Task: estimate the HSE06 on r2SCAN geometries result for an In atom (with a share of the trapped electrons; neighbours O at 2.17, 2.24, 2.24 and 2.30 Å; nearest metal Zn at 2.71 Å; 3.9 Å from the defect) at interstitial H (charge -1; as a hydroxyl; nearest metals In at 2.6 Å, Zn at 2.7 Å, In at 2.7 Å, In at 2.7 Å and In at 2.8 Å) in amorphous In-Ga-Zn oxide (In:Ga:Zn = 2:1:2) (remark: such values missed their lab check, which had only other elements; a learned potential made the glass; it may ionize in a larger cell; metals trap two of the electrons, and in HSE06 such forms are almost never as stable as charge +1; includes a lasting rearrangement of the glass).
Answer: quadrupole coupling C_Q of ¹¹⁵In -284 MHz and field-gradient asymmetry η 0.48

Task: estimate the r2SCAN+rVV10 result for the etch step (*Ge)2(*GeH)Si(OH) + H2O(g) + H2O(g) → (*Ge)(*GeH)Si(OH)2 + *GeH + H2O(g) (H2O breaking the Si-Ge back bond, with a second H2O as the proton's relay) on H-terminated Si0.5Ge0.5(100)-(2×1) with one H per dimer atom (Si site, starting coordination 1 O (1.66 Å) + 3 Ge (2.39, 2.39, 2.46 Å), rupture of the 2.39 Å bond, lateral cell area 1.22 nm²) (remark: not checked against measurements; one random arrangement of the alloy).
Answer: co-adsorption energy of both molecules before reaction (negative if bound) -1.01 eV, reaction energy (from the separated reactants to the separated products) -0.38 eV, reaction energy (from the separated reactants to the separated products, at the best site found) -0.44 eV, reaction energy (from the separated reactants to the adsorbed products, before desorption) -0.81 eV and desorption energy of the gaseous product 0.43 eV

Task: estimate the TASK result for the indium vacancy after H addition in the near-interface region of Al2O3 (amorphous) on In2O3(001) (bixbyite) (3.7 Å deep in bixbyite-phase In2O3, relative to interface 1) (remark: one site in one model; the same calculation in HSE06 missed its lab check).
Answer: transition level above valence band of bixbyite In2O3 (+2/+1) 0.00 eV, transition level above valence band of bixbyite In2O3 (+1/-1) 0.65 eV and transition level above valence band of bixbyite In2O3 (+1/-2) 0.62 eV

Task: estimate the harmonic transition-state theory on rev-vdW-DF2 result for SiI2CH3* dissociation into CH3* and SiI2* on Mo(110) (remark: this method missed its lab check on barriers; a reactant or product has no intact minimum; further bonds break past the saddle).
Answer: log10 of the forward rate constant in s⁻¹ (200 °C) 2.9, log10 of the forward rate constant in s⁻¹ (300 °C) 4.6 and log10 of the forward rate constant in s⁻¹ (400 °C) 5.7

Q: What does harmonic transition-state theory on r2SCAN+rVV10//rev-vdW-DF2 give for the reaction Al(Cp)* → Al* + (Cp)* on Al-terminated θ-CuAl2(001) precovered with 10.9 Al per nm² (1.46 nm² of surface per periodic cell) (remark: the same calculation in rev-vdW-DF2 missed its lab check on clean surfaces' barriers; the surface itself rearranges)?
A: The log10 of the forward rate constant in s⁻¹ (200 °C) is 4.2, the log10 of the forward rate constant in s⁻¹ (300 °C) is 5.6 and the log10 of the forward rate constant in s⁻¹ (400 °C) is 6.5.

Task: estimate the r2SCAN ΔSCF on r2SCAN+rVV10 geometries result for a surface Al atom (bonded to 3 N, and to O of the adsorbate; level with the adsorbate-free surface's top heavy atom) beside intact adsorbed CO2 on bare AlN(10-10) (coverage 1.08 per nm²) (remark: its lab check passed, but had no case like this; its calibration, in a metal, may not carry over).
Answer: core-level Al 2p3/2 binding energy (from the vacuum level of the adsorbate-free surface, calibrated to one measured line) 79.14 eV

Q: What does HISS give for a Ni substitutional (Ni_{Si}) in diamond cubic elemental silicon in Fd-3m, no. 227 (overall spin moment 1 μB when the defect charge is +1, 0 μB when it is 0) (remark: the spin is unsure; this method missed its lab check)?
A: The transition level above valence band (+1/0) is 0.22 eV and the transition level below conduction band (+1/0) is 1.21 eV.
In experiments on Si (Fd-3m), the defect level above the valence band is 0.14 eV (single crystal, for Ni, donor) and the defect level above the valence band is 0.16 eV (for Ni, donor, (+/0), substitutional, activation enthalpy, DLTS).

Q: What does LAK with a full core hole on r2SCAN geometries give for an O atom (neighbours In at 2.07 Å (which has 4 O), In at 2.11 Å (5 O), In at 2.16 Å (6 O); 2.58 Å from the defect) at an O vacancy (charge 0; the missing O was bonded to 3 In; nearest metals In at 1.7 Å, In at 2.1 Å, In at 2.3 Å, In at 3.3 Å and In at 4.0 Å) in amorphous-phase In2O3 (broadened by 1 eV, energy scale aligned to the experimental peak of ZnO) (remark: not checked against measurements; a learned potential made the glass; the structure isn't a minimum in HSE06; it may ionize in a larger cell)?
A: The peak cross-section of the O K-edge absorption (1st of 2 peaks) is 0.85 Mb and the peak cross-section of the O K-edge absorption (2nd of 2 peaks) is 0.83 Mb.